Calculated properties

Ge-alloyed polar Pca2₁ Hf₀.₅Zr₀.₅O₂ with Ge on 6.25% of cation sites, on a (001) polar-phase template at +3% epitaxial strain, in its own energetically favored orientation, one Hf₁₅Zr₁₅Ge₂O₆₄ quasirandom configuration by DFT-LDA (remark: not checked against measurements; the best-oriented polar phase is strongly distorted) => E_rel (reference: monoclinic film) 75.5 meV per formula unit